Computed values

Formula & Symmetry & Case & Method & Result \\
\hline
Hf4ZrTiN6 & P3 & neutral Ti-on-Hf antisite (site 1 of 2), 36-atom cell, from the pure elements & r²SCAN & defect formation energy 0.3 eV \\
A15 Mo3Ge & - & cobalt-for-germanium substitution, 1 out of 8 & GGA-PBEsol & substitution energy 0.9 eV \\
SrMgAg & - & (100)-oriented film, approximately 9 Å thick, indexed in the unit cell of the ordered structure & HSE12+SOC & density of states within about 0.2 eV of the Fermi level 0.420 states/eV per atom \\
Ir2Si & Pnma & (0 0 1) slab, film thickness 3.8 Å & SevenNet-l3i5 (machine-learned potential) & surface energy 2.2 J/m2 \\
Pt4NaNi11 & Ama2 & far pair & GGA-PBEsol & density of states within about 0.4 eV of the Fermi level 1.418 states/eV per atom; spin polarisation near the Fermi level -50.60 %; net spin moment of the cell 17.06 μB; largest spin moment on one atom 0.813 μB; interaction energy of the pair (negative for attraction) 0.013 eV \\
MnAuAg & I4mm & (110) surface, 4.7 Å film & GGA-PBEsol & surface energy 1.2 J/m2 \\
Al4NP3 & R3m & - & r²SCAN & transverse speed of sound in a polycrystal 4.389 km/s; elastic Debye temperature 558.2 K \\
TiCoGe & P63mc & (10-10) surface, 6.9 Å film & HSE & theoretical band gap 0.0 eV \\